AgAlIrNb in P4₂/mmc, tetragonal was studied in r2SCAN, where its reflectance at 589 nm equals 49.28 %, its refractive index at 589 nm equals 3.347, its extinction coefficient at 589 nm equals 2.738, its refractive index at 193 nm equals 1.883 and its extinction coefficient at 193 nm equals 2.369. Within HSE06, Sc2OsPd in P4/mmm (on the lattice of Sc2OsNi) is found to have a bulk modulus of 183 GPa. Within rev-vdW-DF2, Br₂NbSe in C2, monoclinic is found to have a formation energy of -0.93 eV per atom. Within r2SCAN, Cr₅V₆Zn in Immm, orthorhombic is found to have a calculated band gap of 0.00 eV. Within PBEsol, Co₈GaNb₂Ni in P3m1, trigonal is found to have a volume of 11.6 Å³ per atom. Within TASK, orthorhombic perovskite BaO₃Ti ([001], [010] shear strain component = +1.8%) (remark: doubtful) is found to have a hole mass (harmonic mean over directions) of 1.319 m_e. Within HSE06+D3, CSe₂ in R-3c, rhombohedral (at p = 1 GPa) is found to have a lattice constant a of 12.26 Å, a lattice constant c of 15.77 Å, a density of 3.299 g/cm³, a mean distance to the nearest neighbour of 1.685 Å and a mean distance from the Se site to its first shell of neighbours of 1.685 Å. BiNaS₂ in Cm, monoclinic was studied in r2SCAN, where its electron effective mass equals 0.65 electron masses. Within vdW-DF-cx, PdGa5 in I4/mcm is found to have a density of states within about 0.4 eV of the Fermi level of 0.263 states/eV per atom. Within HSEsol, C₁₈H₁₄O₂Se₂ in P-1, triclinic (at p = 2 GPa) is found to have a calculated band gap of 0.92 eV. Within rVV10, HfNbPt₂Te₈ in C2/m, monoclinic is found to have a lowest optical phonon at the zone centre (negative if imaginary) of 25.66 cm⁻¹. Within r2SCAN, Ba2MnSe4 in I4/mmm (remark: not the ground state) is found to have a density of states within about 0.4 eV of the Fermi level of 0.686 states/eV per atom and a largest spin moment on one atom of 3.471 μB. Within r2SCAN, GeYZr in P4/nmm, tetragonal is found to have a density of states within about 0.2 eV of the Fermi level of 0.702 states/eV per atom, a shear modulus (Hill average) of 49.08 GPa, a Young's modulus (Hill average) of 123.9 GPa, an elastic constant C11 of 138.0 GPa, an elastic constant C12 of 71.20 GPa and an elastic constant C13 of 46.32 GPa. Mo3RuIrPt in Amm2 (at 12 GPa) was studied in r2SCAN, where its longest distance from Pt to its first shell of neighbours equals 2.802 Å and its change in volume equals -3.571 %. Within PBEsol, CoCu5 in Cmmm (at 5 GPa) is found to have a magnetic moment of 0.19 μB per atom. Nb₂NiSe₆ in C2/m, monoclinic was studied in HISS, where its density of states within about 0.2 eV of the Fermi level equals 0.146 states/eV per atom. Within r2SCAN+rVV10, MoNb₂ReTe₈ in P3m1, trigonal is found to have a magnetic moment of 0.17 μB per atom. Within AM05, Ge₂Si in I4/mmm, tetragonal (initial space group I4/mmm) is found to have a calculated band gap of 0.00 eV. Within HSE06, Ag₅Au₃ in P2/m, monoclinic is found to have a bulk modulus of 108 GPa. LaMnSiN in P4/nmm was studied in LDA, where its density of states within about 0.2 eV of the Fermi level equals 0.447 states/eV per atom, its spin polarisation near the Fermi level equals 33.24 %, its shear modulus (Hill average) equals 62.79 GPa, its Young's modulus (Hill average) equals 166.7 GPa, its elastic constant C11 equals 204.1 GPa and its elastic constant C12 equals 151.8 GPa. CoRh3Bi4P4 in P1 (-2% biaxial strain in the (100) plane) was studied in r2SCAN, where its longest distance from P to its first shell of neighbours equals 2.351 Å and its strain normal to the (100) plane equals 1.086 %. Co₂Fe₃Mn₆Ni in Cm, monoclinic (biaxial ε∥ = +1.5%, (001) plane) was studied in PBEsol, where its volume equals 10.3 Å³ per atom. Within SevenNet-l3i5 (machine-learned potential), Al₄Pt₂V in R-3m, rhombohedral (uniaxial strain ε = +3% along [1-100]) (remark: not the ground state) is found to have a volume of 15.6 Å³ per atom. Fe₅Sn in P-3m1, trigonal (biaxial ε∥ = -1.5%, (0001) plane) was studied in r2SCAN, where its density of states within about 0.2 eV of the Fermi level equals 0.548 states/eV per atom, its spin polarisation near the Fermi level equals -36.79 %, its largest spin moment on one atom equals 2.836 μB, its energy relative to the unstrained cell equals 7.328 meV/atom and its mean in-plane stress, positive in tension equals -5.547 GPa.